Relaxed structures from a DFT study of these cases:
- a Zn vacancy with added H near the interface of amorphous Al2O3 on ZnO(11-20)
- a Zn vacancy near the interface of amorphous Al2O3 on ZnO(11-20)

They can include metastable forms and reference structures, such as a clean host or a free molecule. Learned potentials proposed many of the starting structures, and made any amorphous part.

A periodic cell (Al50HO139Zn63, net moment 1 μB), relaxed in r2SCAN:
253
Lattice="11.2082 0 0 0 10.4233 0 0 0 24.4161" pbc="T T T"
Zn 7.515 2.716 0.259
O 3.935 7.178 0.52
O 9.679 1.746 0.595
Zn 3.824 5.178 0.62
O 7.557 10.068 0.589
Zn 9.55 10.214 0.591
O 7.54 4.623 0.716
O 3.778 2.097 0.848
Zn 1.859 2.635 0.795
O 1.863 4.636 0.759
O 9.464 7.293 0.844
Zn 1.983 7.928 0.773
Zn 7.628 7.946 0.816
O 1.988 9.83 0.807
Zn 3.734 0.088 0.932
Zn 9.299 5.261 0.939
O 6.723 2.098 2.192
Zn 6.726 0.142 2.3
Zn 10.342 2.538 2.259
O 4.724 4.668 2.292
Zn 6.632 5.227 2.267
Zn 4.82 7.823 2.262
O 4.872 9.813 2.332
O 10.376 9.784 2.344
O 1.035 1.982 2.392
Zn 4.881 2.702 2.394
O 10.404 4.536 2.373
O 1.122 7.197 2.438
O 6.678 7.223 2.36
Zn 10.476 7.828 2.434
Zn 1.024 10.417 2.353
Zn 1.033 5.244 2.473
O 3.907 1.981 3.942
O 9.474 1.977 3.933
Zn 7.613 2.636 3.857
O 7.584 4.609 3.923
O 3.914 7.222 3.918
O 7.607 9.807 3.899
Zn 2.03 2.587 3.981
O 2.024 4.566 4.007
Zn 3.873 5.245 3.966
Zn 9.459 5.182 4.002
O 9.485 7.164 4.003
Zn 2.048 7.849 4.033
Zn 7.62 7.821 3.974
O 2.026 9.819 3.975
Zn 3.901 10.419 3.955
Zn 9.475 10.422 3.962
O 6.72 1.963 5.512
Zn 10.44 2.576 5.544
O 4.839 9.782 5.548
O 1.1 1.956 5.598
Zn 4.853 2.594 5.555
O 4.824 4.575 5.56
O 10.435 4.554 5.591
Zn 1.092 5.186 5.632
Zn 6.694 5.205 5.557
O 1.104 7.166 5.627
O 6.705 7.183 5.6
Zn 4.838 7.807 5.574
Zn 10.439 7.785 5.607
O 10.429 9.768 5.566
Zn 1.088 10.403 5.593
Zn 6.707 10.403 5.55
Zn 7.681 2.555 7.127
O 7.651 4.534 7.143
O 7.669 9.747 7.141
O 3.922 1.935 7.159
O 9.545 1.921 7.18
Zn 2.057 2.563 7.209
O 2.05 4.537 7.221
Zn 3.913 5.177 7.204
Zn 9.522 5.15 7.237
O 3.927 7.148 7.196
O 9.515 7.132 7.221
Zn 7.647 7.771 7.229
O 2.041 9.746 7.18
Zn 3.913 10.369 7.2
Zn 9.527 10.366 7.217
Zn 2.057 7.763 7.25
Zn 4.943 2.518 8.713
O 4.931 9.74 8.683
O 1.169 1.911 8.843
O 6.792 1.896 8.767
Zn 10.494 2.502 8.803
O 4.854 4.483 8.803
O 10.474 4.48 8.828
Zn 6.713 5.148 8.757
Zn 10.499 7.737 8.817
Zn 4.85 7.837 8.835
O 10.466 9.715 8.815
Zn 1.136 10.349 8.816
Zn 6.742 10.33 8.798
Zn 1.134 5.106 8.874
O 1.147 7.082 8.868
O 6.717 7.118 8.854
O 7.689 4.473 10.304
O 7.758 9.654 10.324
H 4.071 0.899 10.408
O 9.619 1.808 10.433
O 4.031 1.877 10.388
Zn 7.765 2.497 10.357
Zn 3.922 5.114 10.416
O 3.949 7.075 10.401
O 9.576 7.05 10.408
O 1.847 9.651 10.417
Zn 2.087 2.469 10.488
O 2.071 4.455 10.477
Zn 9.563 5.06 10.488
Zn 7.707 7.687 10.457
Zn 2.119 7.773 10.46
Zn 9.623 10.232 10.546
O 4.986 9.722 11.93
O 6.826 1.821 12.011
Zn 10.649 2.352 12.018
Zn 6.823 5.074 11.978
Zn 4.869 7.792 12.01
Zn 6.829 10.199 11.986
Zn 4.947 2.47 12.133
O 10.54 4.331 12.072
O 4.92 4.47 12.05
Zn 10.488 7.585 12.072
O 1.32 1.768 12.154
Zn 1.177 5.066 12.204
O 6.73 7.047 12.204
O 1.234 7.113 12.234
O 10.505 9.568 12.221
Zn 1.201 10.213 12.156
O 8.02 4.116 13.114
O 9.22 6.497 13.183
O 8.045 9.257 13.19
O 2.667 9.389 13.206
O 9.318 1.522 13.409
O 3.747 1.592 13.364
Al 7.776 2.432 13.412
O 2.488 4.158 13.37
O 3.778 6.765 13.369
Al 4.171 10.294 13.434
Al 9.668 4.814 13.642
Al 4.028 5.012 13.55
Al 7.842 7.544 13.558
Al 2.308 7.734 13.574
Al 2.198 2.387 13.766
Al 9.581 9.924 13.903
O 0.577 2.865 14.356
O 0.201 5.53 14.352
O 5.471 9.969 14.522
O 11.092 0.246 14.608
Al 10.401 1.935 14.845
O 6.786 1.987 14.794
O 4.925 4.216 14.831
O 9.93 8.323 14.835
O 9.516 3.696 15.078
Al 11.143 7.06 15.15
O 1.365 8.103 15.086
Al 1.274 4.339 15.303
O 7.508 7.311 15.314
Al 6.78 0.255 15.372
O 8.546 10.382 15.509
O 2.402 0.376 15.729
O 2.728 5.546 15.704
Al 0.985 9.842 15.707
O 2.522 2.984 15.759
Al 6.165 3.211 15.933
Al 3.788 4.154 16.235
O 6.864 4.849 16.245
O 4.964 7.702 16.323
Al 8.96 7.784 16.267
Al 6.294 6.519 16.415
O 10.135 1.811 16.609
O 10.292 6.643 16.64
Al 9.962 3.567 16.786
Al 3.165 1.506 16.852
O 4.657 2.683 16.914
O 0.358 4.355 16.884
Al 3.429 6.742 16.974
O 6.336 0.071 17.064
Al 9.443 0.177 17.083
O 11.084 9.725 17.21
O 7.279 2.742 17.343
O 4.541 5.368 17.46
Al 5.02 9.128 17.607
O 1.719 6.819 17.734
O 8.691 8.788 17.671
O 3.934 0.072 17.851
Al 7.418 4.572 17.91
Al 0.173 5.91 17.985
O 7.193 6.577 17.993
Al 7.02 1.26 18.223
O 9.185 4.43 18.152
O 2.15 1.618 18.433
O 3.868 7.898 18.403
O 8.67 0.733 18.622
O 2.766 4.171 18.88
Al 7.575 8.082 18.867
Al 11.099 9.039 18.865
Al 4.495 4.499 19.032
Al 1.314 3.062 19.106
O 10.677 7.316 19.128
Al 2.353 7.665 19.149
O 6.131 9.099 19.138
Al 2.827 0.154 19.191
O 6.253 4.171 19.228
O 1.627 9.258 19.31
O 10.858 2.392 19.373
O 0.376 4.761 19.414
Al 9.958 3.954 19.749
O 6.277 1.478 19.912
Al 9.673 1.266 20.086
O 10.38 9.954 20.203
O 8.633 2.781 20.316
Al 5.717 10.257 20.436
Al 6.957 3.136 20.516
O 2.177 6.657 20.496
O 8.142 7.729 20.496
Al 9.792 6.962 20.643
Al 2.317 4.819 20.673
O 3.911 10.314 20.656
O 4.185 4.74 20.784
O 1.759 3.052 20.88
O 9.462 5.234 20.913
O 6.865 4.384 21.806
O 11.022 7.626 21.776
O 6.635 9.658 21.832
O 1.375 0.176 22.039
O 10.13 1.187 21.981
Al 10.871 9.944 21.965
Al 5.274 5.09 22.106
O 5.447 6.85 22.146
Al 7.094 7.791 22.113
Al 1.641 1.982 22.213
Al 1.597 7.102 22.151
Al 3.133 10.123 22.337
O 1.826 5.281 22.373
Al 8.632 4.947 22.507
O 2.924 8.284 22.541
O 3.295 1.589 22.726
O 8.463 6.793 22.793
O 8.769 3.308 23.125
Al 10.111 2.28 23.379
Al 4.57 7.933 23.409
O 10.159 9.227 23.444
O 0.668 2.785 23.506
O 4.619 4.183 23.508
O 6.12 1.584 23.631
O 10.293 5.325 23.601
Al 10.218 7.364 23.555
O 4.51 9.821 23.574
Al 6.355 10.172 23.601
Al 4.55 2.407 23.673
Al 0.837 5.085 23.778
O 6.383 8.259 23.808
O 0.869 6.994 23.924

A periodic cell (Al50HO139Zn63, net moment 1 μB), relaxed in r2SCAN:
253
Lattice="11.2082 0 0 0 10.4233 0 0 0 24.4161" pbc="T T T"
Zn 7.51 2.717 0.262
O 3.934 7.178 0.522
O 9.677 1.746 0.594
Zn 3.821 5.178 0.62
O 7.551 10.068 0.594
Zn 9.547 10.214 0.594
O 7.535 4.627 0.712
Zn 1.859 2.635 0.798
O 1.861 4.634 0.755
O 9.461 7.294 0.844
Zn 1.98 7.928 0.771
Zn 7.626 7.949 0.817
O 1.987 9.83 0.811
Zn 3.734 0.088 0.947
O 3.777 2.097 0.854
Zn 9.296 5.261 0.939
O 6.723 2.1 2.192
Zn 6.725 0.143 2.308
Zn 10.342 2.537 2.261
O 4.724 4.667 2.287
Zn 6.63 5.228 2.266
Zn 4.818 7.826 2.263
O 10.374 9.785 2.348
O 1.035 1.981 2.395
Zn 4.88 2.7 2.403
O 10.402 4.535 2.369
O 1.12 7.197 2.436
O 6.677 7.225 2.36
Zn 10.475 7.829 2.434
O 4.87 9.815 2.35
Zn 1.025 10.416 2.36
Zn 1.03 5.244 2.47
O 3.909 1.979 3.949
O 9.475 1.977 3.935
Zn 7.614 2.638 3.86
O 7.584 4.612 3.919
O 3.913 7.222 3.916
O 7.607 9.808 3.908
Zn 9.476 -0.001 3.97
Zn 2.032 2.584 3.986
O 2.024 4.564 3.999
Zn 3.872 5.244 3.959
Zn 9.459 5.182 4
O 9.484 7.165 4.002
Zn 2.047 7.848 4.03
Zn 7.62 7.822 3.975
O 2.026 9.818 3.983
Zn 3.904 10.418 3.983
O 6.721 1.964 5.51
Zn 10.442 2.574 5.548
O 4.826 4.568 5.543
O 1.102 1.954 5.601
Zn 4.85 2.586 5.574
O 10.438 4.552 5.584
Zn 1.095 5.181 5.628
Zn 6.691 5.203 5.554
O 1.104 7.162 5.621
O 6.704 7.182 5.6
Zn 4.838 7.812 5.57
Zn 10.442 7.787 5.604
O 4.837 9.785 5.584
O 10.431 9.77 5.575
Zn 1.096 10.402 5.608
Zn 6.705 10.405 5.56
Zn 7.673 2.556 7.131
O 7.66 4.534 7.131
O 3.934 1.919 7.171
O 9.539 1.921 7.179
Zn 2.069 2.543 7.221
O 2.05 4.521 7.21
Zn 3.91 5.168 7.186
Zn 9.525 5.151 7.229
O 3.919 7.143 7.179
O 9.516 7.134 7.216
Zn 2.055 7.767 7.243
Zn 7.651 7.774 7.225
O 2.05 9.747 7.194
O 7.661 9.75 7.157
Zn 9.523 10.368 7.226
Zn 3.934 10.358 7.272
O 1.155 1.901 8.844
O 6.785 1.895 8.76
Zn 4.905 2.509 8.783
Zn 10.492 2.499 8.804
O 4.878 4.525 8.758
O 10.463 4.477 8.822
Zn 6.729 5.142 8.752
O 1.136 7.073 8.845
Zn 10.498 7.739 8.813
Zn 4.857 7.767 8.819
O 4.92 9.685 8.773
O 10.461 9.716 8.827
Zn 1.144 10.343 8.836
Zn 6.721 10.34 8.809
Zn 1.128 5.094 8.859
O 6.739 7.118 8.857
O 7.695 4.47 10.308
O 9.603 1.806 10.43
O 4.034 2.13 10.412
Zn 7.745 2.489 10.356
Zn 3.922 5.007 10.404
O 3.947 7.024 10.398
O 9.58 7.055 10.411
Zn 2.111 7.715 10.445
O 1.875 9.6 10.41
O 7.722 9.674 10.364
Zn 2.167 2.451 10.457
O 2.029 4.489 10.475
Zn 9.569 5.059 10.488
Zn 7.72 7.708 10.453
Zn 9.605 10.232 10.55
H 4.538 9.945 10.941
O 4.929 9.706 11.806
O 6.825 1.816 12.03
Zn 10.649 2.353 11.996
Zn 4.92 2.494 12.049
Zn 6.837 5.073 11.98
Zn 4.873 7.63 12.005
O 1.316 1.769 12.131
O 10.541 4.329 12.075
O 4.941 4.539 12.088
Zn 10.495 7.593 12.072
Zn 1.218 10.219 12.114
Zn 6.863 10.231 12.075
Zn 1.177 5.069 12.194
O 1.239 7.118 12.246
O 6.742 7.066 12.212
O 10.532 9.578 12.215
O 8.029 4.123 13.123
O 9.234 6.493 13.182
O 8.105 9.235 13.167
O 2.694 9.389 13.191
O 9.325 1.522 13.412
O 3.748 1.613 13.376
Al 7.781 2.44 13.42
O 2.492 4.169 13.37
O 3.782 6.777 13.416
Al 4.143 10.337 13.449
Al 9.681 4.812 13.645
Al 4.032 5.014 13.579
Al 7.866 7.541 13.563
Al 2.307 7.742 13.579
Al 2.184 2.405 13.698
Al 9.615 9.923 13.9
O 5.616 9.983 14.267
O 0.589 2.864 14.354
O 0.209 5.525 14.363
O 11.116 0.251 14.616
Al 10.41 1.938 14.843
O 6.795 1.996 14.804
O 9.949 8.321 14.836
O 4.918 4.212 14.858
O 9.526 3.693 15.081
O 1.377 8.108 15.089
Al 11.158 7.057 15.158
Al 6.796 0.253 15.326
Al 1.278 4.328 15.317
O 7.514 7.318 15.315
O 8.557 10.376 15.498
O 2.459 0.331 15.747
O 2.727 5.544 15.711
Al 1.005 9.845 15.719
O 2.511 2.982 15.802
Al 6.161 3.218 15.938
O 6.867 4.857 16.248
Al 3.78 4.15 16.26
O 4.965 7.721 16.314
Al 8.971 7.789 16.265
Al 6.296 6.528 16.417
O 10.138 1.808 16.607
O 10.298 6.645 16.644
Al 9.959 3.563 16.791
Al 3.163 1.511 16.866
O 4.661 2.684 16.935
O 0.354 4.353 16.896
O 6.308 0.064 17.005
Al 3.427 6.746 16.971
Al 9.445 0.177 17.079
O 11.092 9.728 17.212
O 7.275 2.743 17.344
O 4.541 5.38 17.466
Al 5.015 9.132 17.616
O 1.718 6.822 17.736
O 8.698 8.793 17.666
O 3.951 0.088 17.888
Al 7.416 4.574 17.912
Al 0.172 5.91 17.991
O 7.189 6.588 17.995
Al 6.996 1.248 18.198
O 9.183 4.433 18.154
O 2.136 1.61 18.438
O 3.869 7.902 18.401
O 8.652 0.732 18.609
O 2.764 4.168 18.873
Al 7.58 8.092 18.865
Al 11.099 9.039 18.867
Al 4.492 4.501 19.034
Al 1.308 3.06 19.102
O 10.674 7.316 19.131
O 6.142 9.122 19.126
Al 2.822 0.159 19.209
O 6.25 4.179 19.228
Al 2.355 7.667 19.151
O 1.627 9.258 19.317
O 10.848 2.394 19.365
O 0.377 4.762 19.424
Al 9.953 3.955 19.752
O 6.269 1.48 19.898
Al 9.662 1.266 20.077
O 10.373 9.958 20.199
O 8.628 2.78 20.316
Al 5.712 10.265 20.437
Al 6.951 3.134 20.509
O 2.178 6.658 20.497
O 8.139 7.735 20.495
Al 9.786 6.964 20.646
Al 2.307 4.818 20.669
O 3.908 10.313 20.671
O 4.178 4.739 20.783
O 1.755 3.047 20.876
O 9.455 5.236 20.912
O 6.859 4.381 21.803
O 11.019 7.629 21.776
O 6.628 9.661 21.831
O 1.369 0.176 22.04
O 10.126 1.189 21.978
Al 10.865 9.947 21.964
Al 5.269 5.088 22.104
O 5.443 6.85 22.146
Al 7.09 7.792 22.112
Al 1.636 1.984 22.214
Al 1.593 7.101 22.152
Al 3.127 10.124 22.35
O 1.816 5.279 22.368
Al 8.625 4.946 22.507
O 2.92 8.283 22.547
O 3.287 1.589 22.734
O 8.46 6.795 22.788
O 8.763 3.308 23.126
Al 10.105 2.279 23.378
Al 4.568 7.933 23.412
O 10.154 9.229 23.444
O 0.662 2.791 23.505
O 4.614 4.182 23.507
O 6.115 1.584 23.632
O 10.287 5.326 23.6
Al 10.215 7.365 23.555
O 4.506 9.821 23.584
Al 6.351 10.173 23.604
Al 4.546 2.406 23.677
Al 0.831 5.079 23.775
O 6.382 8.259 23.807
O 0.865 6.992 23.923

A periodic cell (Al50HO139Zn63, net moment 1 μB), relaxed in r2SCAN:
253
Lattice="11.2082 0 0 0 10.4233 0 0 0 24.4161" pbc="T T T"
Zn 7.541 2.702 0.257
O 3.95 7.166 0.516
O 9.671 1.735 0.585
Zn 3.834 5.165 0.621
O 7.563 10.059 0.6
Zn 9.556 10.202 0.594
O 7.549 4.617 0.693
O 3.786 2.084 0.84
Zn 1.867 2.621 0.785
O 1.871 4.626 0.755
O 9.475 7.289 0.843
Zn 2 7.923 0.777
Zn 7.638 7.947 0.833
O 1.996 9.824 0.793
Zn 3.743 0.077 0.938
Zn 9.303 5.259 0.941
O 6.722 2.094 2.177
Zn 6.636 5.213 2.249
Zn 6.725 0.14 2.311
Zn 10.34 2.529 2.251
O 4.727 4.658 2.29
Zn 4.824 7.816 2.271
O 4.873 9.805 2.341
O 10.378 9.78 2.348
Zn 1.028 10.411 2.342
O 1.033 1.975 2.378
Zn 4.881 2.691 2.397
O 10.404 4.529 2.368
O 1.125 7.188 2.427
O 6.68 7.211 2.357
Zn 10.48 7.825 2.44
Zn 1.031 5.236 2.468
O 3.898 1.975 3.936
O 9.462 1.971 3.915
Zn 7.602 2.632 3.851
O 7.574 4.605 3.914
O 3.908 7.217 3.917
O 7.6 9.8 3.907
Zn 2.025 2.582 3.967
O 2.019 4.562 3.999
Zn 3.87 5.24 3.961
Zn 9.447 5.179 3.991
O 9.477 7.16 3.995
Zn 2.044 7.845 4.026
Zn 7.609 7.816 3.978
O 2.022 9.813 3.966
Zn 3.9 10.414 3.972
Zn 9.465 10.418 3.965
O 6.697 1.958 5.489
Zn 10.414 2.574 5.53
Zn 6.673 5.2 5.546
O 1.075 1.958 5.572
Zn 4.831 2.586 5.567
O 4.806 4.569 5.554
O 10.419 4.553 5.581
Zn 1.073 5.189 5.611
O 1.087 7.167 5.614
O 6.686 7.177 5.596
Zn 4.821 7.811 5.583
Zn 10.422 7.793 5.599
O 4.819 9.781 5.574
O 10.414 9.772 5.578
Zn 1.075 10.406 5.574
Zn 6.687 10.399 5.559
Zn 7.625 2.548 7.119
O 7.628 4.529 7.135
O 3.894 1.943 7.16
O 9.498 1.924 7.154
Zn 2.04 2.573 7.171
O 2.017 4.549 7.21
Zn 3.891 5.172 7.196
Zn 9.486 5.16 7.209
O 3.896 7.145 7.197
O 9.491 7.14 7.209
Zn 2.043 7.784 7.223
Zn 7.616 7.784 7.222
O 2.019 9.757 7.173
O 7.627 9.754 7.17
Zn 9.481 10.37 7.218
Zn 3.911 10.378 7.25
O 6.72 1.899 8.741
Zn 6.683 5.145 8.742
Zn 1.062 10.403 8.733
O 1.093 1.939 8.796
Zn 4.841 2.513 8.797
Zn 10.427 2.535 8.761
O 4.829 4.539 8.794
O 10.434 4.51 8.819
Zn 1.09 5.148 8.833
O 6.707 7.114 8.848
Zn 10.448 7.747 8.802
Zn 4.832 7.803 8.834
O 4.816 9.713 8.794
O 10.438 9.725 8.846
Zn 6.62 10.336 8.8
O 1.115 7.14 8.861
Zn 7.656 2.517 10.321
Zn 2.119 2.578 10.338
O 7.647 4.492 10.32
H 2.92 10.029 10.334
O 9.514 1.82 10.374
O 3.946 2.12 10.418
O 9.53 7.07 10.407
Zn 2.125 7.655 10.438
O 2.006 9.686 10.359
O 7.644 9.659 10.37
O 2.01 4.592 10.469
Zn 3.938 5.074 10.456
Zn 9.514 5.078 10.467
O 3.986 7.105 10.496
Zn 7.648 7.685 10.451
Zn 9.51 10.254 10.51
Zn 10.533 2.387 11.913
O 1.205 1.803 11.977
O 6.793 1.828 12.016
Zn 6.79 5.074 12.005
Zn 6.782 10.239 12.016
Zn 4.858 2.41 12.053
O 10.506 4.349 12.064
O 4.913 4.514 12.121
Zn 10.44 7.603 12.05
Zn 4.865 7.78 12.129
Zn 1.118 10.251 12.135
Zn 1.129 5.124 12.185
O 6.733 7.07 12.245
O 1.19 7.166 12.2
O 10.462 9.592 12.184
O 5.001 9.703 12.493
O 8.013 4.123 13.136
O 9.222 6.516 13.207
O 2.54 9.419 13.177
O 2.465 4.207 13.337
O 7.997 9.315 13.276
O 9.33 1.528 13.404
O 3.625 1.654 13.405
Al 7.768 2.431 13.391
Al 2.082 2.474 13.419
O 3.731 6.784 13.43
Al 2.261 7.741 13.544
Al 9.662 4.823 13.64
Al 4.015 5.023 13.614
Al 7.849 7.573 13.576
Al 9.599 9.948 13.901
Al 3.807 10.413 13.952
O 0.232 5.522 14.34
O 0.648 2.848 14.353
O 11.159 0.261 14.577
O 5.357 9.998 14.685
O 6.81 1.952 14.784
Al 10.438 1.956 14.821
O 9.966 8.344 14.818
O 4.918 4.179 14.866
O 9.559 3.686 15.062
Al 11.156 7.047 15.14
O 1.386 8.088 15.091
Al 1.318 4.304 15.338
O 7.536 7.347 15.335
Al 6.841 0.239 15.375
O 8.607 10.393 15.534
O 2.634 0.255 15.572
O 2.776 5.512 15.692
Al 1.058 9.832 15.657
Al 6.187 3.198 15.916
O 2.467 2.991 16.017
O 6.892 4.845 16.238
Al 3.803 4.105 16.296
O 4.991 7.673 16.323
Al 9.002 7.82 16.266
Al 6.34 6.516 16.419
O 10.201 1.82 16.591
O 10.312 6.663 16.633
Al 9.976 3.571 16.782
Al 3.204 1.5 16.854
O 4.721 2.612 16.892
O 0.343 4.39 16.871
Al 3.464 6.704 16.971
O 6.377 0.042 17.061
Al 9.518 0.202 17.09
O 11.176 9.745 17.181
O 7.323 2.735 17.32
O 4.564 5.333 17.485
Al 5.051 9.092 17.621
O 1.755 6.793 17.723
O 8.772 8.796 17.694
O 3.942 0.026 17.826
Al 7.441 4.558 17.908
Al 0.196 5.902 17.981
O 7.226 6.581 17.995
Al 7.056 1.256 18.212
O 9.206 4.427 18.154
O 2.166 1.557 18.427
O 3.909 7.859 18.411
O 8.711 0.745 18.607
Al 11.135 9.022 18.842
O 2.809 4.126 18.9
Al 7.625 8.084 18.868
Al 1.353 3.025 19.102
Al 4.526 4.496 19.069
O 10.715 7.299 19.122
Al 2.386 7.63 19.146
O 6.17 9.089 19.136
Al 2.86 0.113 19.194
O 6.284 4.151 19.229
O 1.661 9.221 19.303
O 10.888 2.378 19.356
O 0.417 4.742 19.406
Al 9.996 3.945 19.746
O 6.316 1.464 19.901
Al 9.711 1.255 20.087
O 10.417 9.942 20.175
O 8.67 2.772 20.312
Al 5.757 10.247 20.439
Al 6.996 3.124 20.524
O 2.201 6.629 20.494
O 8.181 7.728 20.494
Al 9.826 6.957 20.643
O 3.95 10.292 20.649
Al 2.33 4.79 20.681
O 4.207 4.73 20.807
O 1.776 3.022 20.882
O 9.504 5.228 20.91
O 6.897 4.377 21.805
O 11.055 7.651 21.765
O 6.667 9.648 21.833
Al 10.898 9.903 21.95
O 1.403 0.143 22.022
O 10.156 1.156 21.965
Al 5.307 5.077 22.122
O 5.48 6.838 22.146
Al 1.623 7.093 22.145
Al 7.123 7.782 22.116
Al 1.66 1.947 22.212
Al 3.163 10.104 22.335
O 1.83 5.266 22.371
Al 8.671 4.937 22.509
O 2.957 8.265 22.529
O 3.321 1.566 22.715
O 8.499 6.788 22.78
O 8.803 3.293 23.105
Al 10.13 2.249 23.369
Al 4.598 7.918 23.411
O 10.17 9.221 23.442
O 0.686 2.733 23.505
O 4.641 4.168 23.513
O 6.14 1.572 23.618
O 10.31 5.322 23.604
Al 10.23 7.365 23.56
O 4.533 9.805 23.576
Al 6.375 10.162 23.605
Al 4.568 2.39 23.671
Al 0.852 5.102 23.786
O 6.411 8.246 23.805
O 0.886 6.997 23.914
